Calculated properties

Calculations on ordered Hg₀.₅Zn₀.₅Se (Pna2₁) with PBEsol yield a lowest q = 0 optical phonon frequency ν_opt (minus sign if imaginary) of 26.32 cm⁻¹.
With HSE06, we obtain for neutral antisite rhodium on the scandium sublattice in ScRh₃C (Pm3̄m) (simulation box of 35 atoms) (remark: doubtful: the moment doesn't fit the electron count, so bands are partly filled on this k-mesh) a theoretical HOMO-LUMO energy gap ΔEHL of 0.000 eV, a net μ_spin per cell of 2.75 μB and a largest local spin magnetic moment μ_spin of 1.660 μB.
With r2SCAN, we obtain for RaMg₂S₃ (Immm) a conduction-band effective mass of 0.44 mₑ.
Calculations on ordered In₀.₈₇₅Al₀.₁₂₅P₀.₈₇₅As₀.₁₂₅ (Pm) with MVS yield a theoretical largest Eg near the Fermi energy of 1.915 eV and a theoretical HOMO-LUMO energy gap ΔEHL of 1.915 eV.